DFT results

tetragonal manganese boride Mn3B (space group #82), u: 6.3, double counting: fixed, bands: pbesol, kelvin: 600
functional: PBEsol+DMFT at 600 K with U = 6.3 eV and a fixed double counting, paramagnetic
DMFT spectral gap in the paramagnetic state: 0.0 eV
m*/m_DFT from DMFT: 2.25
γ per formula unit (DMFT): 24.8 mJ/(mol K²)
maximum persistent local moment μ_loc (one Cartesian component, paramagnetic DMFT): 1.05 Bohr magnetons
maximum instantaneous local moment along a single axis (DMFT): 2.32 Bohr magnetons

tetragonal Ru-Ir-Sn compound RuIrSn6 (space group #98)
functional: r2SCAN
ΔH_f: -0.12 eV atom⁻¹

cubic strontium vanadium oxide Sr3V5O12 (space group #230)
functional: r2SCAN+U
ΔH_f: -2.81 eV atom⁻¹

monoclinic LaAlSiS5 (space group #14)
functional: r2SCAN+rVV10
ρ: 3.14 g/cc
decomposition energy ΔE_d (compound minus competing phases): 27 meV atom⁻¹
cohesive energy (E_coh): 5.00 eV atom⁻¹

tetragonal Mn-Pd-Zn compound MnPdZn (space group #123)
functional: r2SCAN
calculated VBM–CBM gap: 0.00 eV

tetragonal Cs4AgSb2Cl12(101) surface (space group #123)
functional: r2SCAN
specific surface energy: 0.14 J m⁻²

orthorhombic titanium ruthenium oxide Ti2RuO5 (space group #31)
functional: r2SCAN+U
maximum magnetic moment on an individual atom: 0.93 Bohr magnetons

CaMnAl2O6 (space group Cmcm)
functional: r2SCAN+U
maximum magnetic moment on an individual atom: 2.64 Bohr magnetons
saturation magnetization: 0.00 T
magnetic energy difference ΔE = E_other − E_FM (lowest-energy other order): -2 meV per magnetic atom

triclinic La-V-Al compound LaVAl2 (space group #2)
functional: r2SCAN
ρ: 4.92 g/cc
decomposition energy ΔE_d (compound minus competing phases): 95 meV atom⁻¹
cohesive energy (E_coh): 4.29 eV atom⁻¹
density of states at the Fermi energy: 0.68 per eV per atom

monoclinic Se2S (space group #5)
functional: HSE06
calculated VBM–CBM gap: 2.05 eV

monoclinic scandium molybdenum nitride ScMo2N3 (space group #12)
functional: r2SCAN
ρ: 7.07 g/cc
decomposition energy ΔE_d (compound minus competing phases): -21 meV atom⁻¹
cohesive energy (E_coh): 6.06 eV atom⁻¹
density of states at the Fermi energy: 0.15 per eV per atom

tetragonal Ba4ZnScOsMoO12 (space group #123)
functional: r2SCAN+U+rVV10
spin-spiral energy gain over the lowest collinear state: 0.0 meV per magnetic atom
fraction of the spin-twist energy cost canceled by competing exchange interactions: 25 %
deviation from collinearity of the nearest mutually rotated spins in the spin spiral: 0.00 °
twist rate of the spin spiral: 0 ° per nm